| formula | space group | functional | net magnetization [Bohr magnetons per atom] |
|---|---|---|---|
| TlV2SrO6 | P4/mmm | PBE+U | 0.12 |